Calculated properties

formula  space group  system  theory  density of states N(E) averaged over approximately EF ± 0.2 eV [states/eV per atom]
NbMo2  I4/mmm  (110) surface, 13.4 Å film  GGA-PBEsol  0.659
BaAg2Bi2  P4/nmm  (100) surface, 9.9 Å film  HSE12s  0.432